Simulation summary

Hg3ZnS3Te (space group Pmn21, No. 31) was studied in HSEsol, where its atomic volume equals 25.4 Å^3/atom.
Within PBEsol, titanium(II) telluride (TiTe) (space group Pnma, No. 62) (on the lattice of ZrTe) is found to have an electronic DOS in a window of about ±0.4 eV centered on the Fermi energy of 0.865 states/eV per atom and a highest Gamma-point phonon wavenumber of the calculated cell of 205.2 cm-1.
Within PET-OMat-S (machine-learned potential), HfZnCu2S2Te2 (space group Fmm2, No. 42) (at 4 GPa) is found to have an atomic volume of 22.7 Å^3/atom.
ZrYTe (space group P4/nmm, No. 129) (on the lattice of ScZrTe) was studied in PBEsol, where its product of resistivity and electron mean free path along the c direction equals 32.31 10⁻¹⁶ Ω m².